DFT results

## AgCu5Cl12 (P-1)
HSE06 results
sizes of the largest moments within atomic spheres (Cu): 0.66 μB
sizes of the largest moments within atomic spheres (Ag): 0.40 μB
sizes of the largest moments within atomic spheres (Cl): 0.19 μB

## CuMn$_{2}$Se$_{2}$S$_{2}$ (F-43m, No. 216)
r²SCAN + SOC results
spin magnetisation: 0.62 T